DFT results

Formula  Symmetry  System  Theory  Hydrolysis reaction energy ΔE for H2S generation [eV per H₂O]
LiZrS2  R-3m, no. 166  anion: S  r2SCAN+rVV10  -1.28